| Compound | Space group | Case | Method | Remark | Specific surface energy [J m-2] | measured |
|---|---|---|---|---|---|---|
| Al1 Ba2 Ge2 | C2/m | (10-1) slab | DFT-PBEsol | perhaps lowered by a distortion | 0.49 | - |
| Ga1 S2 Sc4 | Cmcm | (131) slab | DFT-r2SCAN | - | 1.13 | - |
| wurtzite MgS | P63mc | (11-20) surface | r²SCAN+rVV10 | - | 0.74 | - |
| Ir1 Nd3 Si2 | Pnma | (100) slab | DFT-r2SCAN | - | 1.06 | - |
| zinc-blende GaP | F-43m | (311) slab | r²SCAN+rVV10 | may be polar | 1.29 | GaP (zinc-blende, F-43m): surface energy 1.9 J/m² ((110) face) |
| Ca1 Ge1 Mg1 | Pnma | (210) slab | DFT-r2SCAN | - | 0.91 | - |
| Au4 Ge2 La1 | Cmmm | (131) slab | DFT-r2SCAN | - | 0.78 | - |
| BaSb2 | P21/m | (100) surface | r²SCAN+rVV10 | - | 0.48 | - |
| Ge1 In2 Se1 | I-42d | (001) slab | r²SCAN+rVV10 | - | 0.75 | - |
| Sn3 Ti2 | Cmce | (101) slab | DFT-r2SCAN | - | 1.06 | - |
| ZrRh3B | Pm-3m | (110) surface | r²SCAN+rVV10 | - | 2.64 | - |
| Mo3 O12 Y2 | Pba2 | (110) slab | DFT-r2SCAN | perhaps lowered by a distortion | 0.56 | - |
| Ca1 Ga2 Sb2 | R-3m | (10-17) slab | DFT-r2SCAN | - | 0.56 | - |
| Mg1 O3 Zn2 | Cmc21 | (010) slab | DFT-r2SCAN | - | 1.23 | - |
| Al5 Cu1 W2 | P4/mmm | (100) slab | DFT-r2SCAN | - | 2.24 | - |
| Ba2 Mn1 O3 | C2/c | (010) slab | DFT-r2SCAN | - | 0.64 | - |
| Ni7Pt4 | P-1 | (20-1) surface | DFT-r2SCAN | - | 1.85 | - |
| Ga1 N1 Sr2 | Pnma | (001) slab | DFT-r2SCAN | - | 0.67 | - |
| N2 Ta1 Ti1 | P4/mmm | (210) slab | DFT-r2SCAN | - | 1.78 | - |
| pyrochlore Nd2Tc2O7 | - | (211) slab | DFT-r2SCAN | - | 1.73 | - |
| Er2 O9 Se3 | P-1 | (100) slab | DFT-r2SCAN | - | 0.35 | - |
| Cd2 Hg1 S3 | Cc | (010) slab | r²SCAN+rVV10 | - | 0.47 | - |
| In5Bi2Te | I4/mcm | (111) surface | r²SCAN+rVV10 | - | 0.46 | - |
| Rh16Pt7Ge | Cm | (100) surface | DFT-r2SCAN | - | 2.39 | - |